Calculated properties

We ran r2SCAN meta-GGA on SrLa₂Ag₂ [P4/mbm, No. 127] and found that its ⟨q_Bader⟩(Sr) is 0.91 e, its ⟨q_Bader⟩(La) is 1.10 e and its ⟨q_Bader⟩(Ag) is -1.55 e.

When C₁₆H₁₀AgClN₂O₄ [Pc, No. 7] is calculated with r2SCAN+rVV10, the ⟨q_Bader⟩(Ag) is 0.68 e, the ⟨q_Bader⟩(C) is 0.12 e, the ⟨q_Bader⟩(O) is -1.04 e, the ⟨q_Bader⟩(N) is -1.28 e, the ⟨q_Bader⟩(H) is 0.09 e and the ⟨q_Bader⟩(Cl) is 3.25 e.